Simulation summary

reaction cyclo[CH2CH2CH2CHCH]* → cyclo[CH2CH2CHCHCH]* + H* on N-terminated ε-TaN(10-11) by rev-vdW-DF2 (remark: this method missed its lab check) -> activation barrier from the adsorbed reactant 0.65 eV, energy of the transition state relative to the gas-phase reactant -1.39 eV
reaction Hf(Cp)* → Hf(cyclo[CCHCHCHCH])* + H* on Si-terminated HfSi(210) (axes b < c < a) by r2SCAN+rVV10//rev-vdW-DF2 (remark: the same calculation in rev-vdW-DF2 missed its lab check) -> activation barrier from the adsorbed reactant 1.00 eV
decomposition of surface-bound CHCHCHCHCHO to surface-bound CHCHCCHCHO and hydrogen adatom on Cu(111) by rev-vdW-DF2 (remark: this method missed its lab check) -> activation barrier from the adsorbed reactant 1.12 eV
reaction Ru(Me-amd)2(CO)2* → Ru(Me-amd)2(CO)* + CO* on Ru(0001), Me-amd: N,N'-dimethylacetamidinate by r2SCAN+rVV10//rev-vdW-DF2 (remark: the same calculation in rev-vdW-DF2 missed its lab check) -> activation barrier from the adsorbed reactant 0.49 eV, energy of the transition state relative to the gas-phase reactant -3.82 eV
dissociation step C2(a) → 2 C(a) on NbSi₂(101̄2) with an outermost Si layer by RPBE//rev-vdW-DF2 (remark: the saddle has no imaginary mode on a rigid slab) -> activation barrier from the adsorbed reactant 1.49 eV
decomposition of surface-bound MoO₂F to surface-bound MoO₂ and F on Mo(110) with 7.1 coadsorbed C atoms per nm², A = 1.12 nm² by RPBE//rev-vdW-DF2 (remark: the surface itself rearranges; the layer has a lower arrangement that the search missed; the barrier may be too high, as the path starts above the reactants' lowest state; the search may have missed a lower arrangement of the layer; may include a further rebuilding of the surface; DFT didn't follow the whole path) -> activation barrier from the adsorbed reactant 0.92 eV
the reaction CH2C(CH2)NC(CH2)N* → CH2C(CH2)N* + CH2CN* on Ni-terminated δ-Ni2Si(100) (axes b < a < c) by rev-vdW-DF2 (remark: this method missed its lab check) -> activation barrier from the adsorbed reactant 1.05 eV
CCHC* → CCC* + H* on Si-terminated TiSi(210) (b < c < a) by RPBE//rev-vdW-DF2 -> activation barrier from the adsorbed reactant 1.66 eV
the reaction SiCl2SiCl3* → SiCl3* + SiCl2* on Si-terminated C49-TiSi2(021) (axes a < c < b) by rev-vdW-DF2 (remark: this method missed its lab check) -> activation barrier from the adsorbed reactant 0.55 eV
N atom transfer from adsorbed CCN to the Al-terminated Al₃Ta(110) surface, leaving C2* by optB88-vdW//rev-vdW-DF2 (remark: the same calculation in rev-vdW-DF2 missed its lab check) -> activation barrier from the adsorbed reactant 1.41 eV
decomposition of chemisorbed or physisorbed CH₃NH₂ to surface-bound CH₃NH and H on Al/Rh-terminated RhAl(110) by optB88-vdW//rev-vdW-DF2 (remark: the same calculation in rev-vdW-DF2 missed its lab check) -> activation barrier from the adsorbed reactant 1.10 eV, energy of the transition state relative to the gas-phase reactant -0.01 eV
the reaction Si2Cl6* → SiCl2SiCl3* + Cl* on Si-terminated hexagonal MoSi2(10-11) by optB88-vdW//rev-vdW-DF2 (remark: the same calculation in rev-vdW-DF2 missed its lab check) -> activation barrier from the adsorbed reactant 0.71 eV, energy of the transition state relative to the gas-phase reactant -0.01 eV
decomposition of chemisorbed or physisorbed CH₃CCHCCH₂ to surface-bound CH₃CCHCCH and H on Al/Ir-terminated IrAl(110) by RPBE//rev-vdW-DF2 -> activation barrier from the adsorbed reactant 0.56 eV
H transfer from adsorbed cyclo[C(CH₃)(SiH₃)CHCHCHCH] to the Si-terminated PtSi(011) surface (indexed with b < a < c) to form adsorbed cyclo[C(CH₃)(SiH₂)CHCHCHCH] by rev-vdW-DF2 (remark: this method missed its lab check; the barrier may be too low, as DFT didn't follow the whole path) -> activation barrier from the adsorbed reactant 0.29 eV, energy of the transition state relative to the gas-phase reactant -1.52 eV
the reaction CCO* → C2* + O* on Ir(211) by rev-vdW-DF2 (remark: this method missed its lab check) -> activation barrier from the adsorbed reactant 1.68 eV
H–O bond scission of OH* to H* + O* over Ni(111) by optB88-vdW//rev-vdW-DF2 (remark: the same calculation in rev-vdW-DF2 missed its lab check) -> activation barrier from the adsorbed reactant 1.09 eV
the reaction SiCl2CH2CHCH2* → CH2CHCH2* + SiCl2* on Si-terminated MnP-type RhSi(011) (axes b < a < c) by optB88-vdW//rev-vdW-DF2 (remark: the same calculation in rev-vdW-DF2 missed its lab check) -> activation barrier from the adsorbed reactant 0.26 eV
Cl atom transfer from adsorbed TaCl₅ to the Si-terminated TaSi₂(101̄2) surface, leaving TaCl₄* by r2SCAN+rVV10//rev-vdW-DF2 (remark: the same calculation in rev-vdW-DF2 missed its lab check) -> activation barrier from the adsorbed reactant 0.27 eV, energy of the transition state relative to the gas-phase reactant -1.59 eV
H atom transfer from adsorbed H₂O to the Si-terminated Mo₃Si(110) surface, leaving OH* by optB88-vdW//rev-vdW-DF2 (remark: the same calculation in rev-vdW-DF2 missed its lab check) -> activation barrier from the adsorbed reactant 0.97 eV, energy of the transition state relative to the gas-phase reactant 0.36 eV
CHCC* decomposition to CH* + C2* on an Si-terminated IrSi(011) slab with axes labelled so that b < a < c by rev-vdW-DF2 (remark: this method missed its lab check) -> activation barrier from the adsorbed reactant 1.50 eV
reaction Ni(iPr-amd)2* → Ni(CH3CH(CH3)NC(CH3)NC(CH3)CH3)(iPr-amd)* + H* on Al/Ni-terminated NiAl(110) precovered with 0.6 iPr-amd per nm², 1.64 nm² cell, iPr-amd: N,N'-diisopropylacetamidinate by optB88-vdW//rev-vdW-DF2 (remark: the same calculation in rev-vdW-DF2 missed its lab check on clean surfaces' barriers) -> activation barrier from the adsorbed reactant 1.18 eV, energy of the transition state relative to the gas-phase reactant -0.32 eV
decomposition of chemisorbed or physisorbed SiFN(CH₃)₂ to surface-bound SiN(CH₃)₂ and F on Co/Si-terminated CoSi(100) by RPBE//rev-vdW-DF2 -> activation barrier from the adsorbed reactant 0.74 eV
decomposition of chemisorbed or physisorbed SiClI to surface-bound SiCl and I on Ni/Si-terminated NiSi(111) by rev-vdW-DF2 (remark: this method missed its lab check; the surface itself rearranges; a bond is so stretched that an adsorbate may be little more than its pieces; the saddle has no imaginary mode on a rigid slab; the barrier may be too low, as DFT didn't follow the whole path) -> activation barrier from the adsorbed reactant 0.03 eV
reaction C2H6* → 2 CH3* on Al-terminated θ-CuAl2(001) by r2SCAN+rVV10//rev-vdW-DF2 (remark: the same calculation in rev-vdW-DF2 missed its lab check) -> activation barrier from the adsorbed reactant 2.92 eV, energy of the transition state relative to the gas-phase reactant 2.72 eV